Simulation summary

rev-vdW-DF2 gives Mo substituting for one Rh atom at a depth of 2.2 Å in Rh(111) a height of Mo above the clean surface's top atoms of -2.08 Å, a displacement of Mo from the lattice site of 0.07 Å, a distance from Mo to the nearest Rh of 2.60 Å, a Bader charge of Mo of 1.04 e and a largest displacement of a host atom of 0.04 Å.

rev-vdW-DF2 predicts that Mo in place of one Ir atom 2.3 Å below the Al/Ir-terminated IrAl(110) surface has a height of Mo above the clean surface's top atoms of -2.06 Å, a displacement of Mo from the lattice site of 0.30 Å, a distance from Mo to the nearest Ir of 2.50 Å, a distance from Mo to the nearest Al of 2.62 Å, a Bader charge of Mo of -0.32 e and a largest displacement of a host atom of 0.29 Å.

rev-vdW-DF2 predicts that Mo in place of one Al atom 2.1 Å below the Al/Co-terminated CoAl(110) surface has a height of Mo above the clean surface's top atoms of -2.01 Å, a displacement of Mo from the lattice site of 0.11 Å, a distance from Mo to the nearest Co of 2.34 Å, a Bader charge of Mo of 0.44 e and a largest displacement of a host atom of 0.08 Å.

rev-vdW-DF2 predicts that a single Mo_Sc defect 2.6 Å beneath the Sc-terminated ScSi(010) surface (axes c < a < b) (remark: run without spin, though it may be magnetic) has a height of Mo above the clean surface's top atoms of -2.52 Å, a displacement of Mo from the lattice site of 0.10 Å, a distance from Mo to the nearest Si of 2.67 Å, a distance from Mo to the nearest Sc of 3.07 Å, a Bader charge of Mo of 0.16 e and a largest displacement of a host atom of 0.13 Å.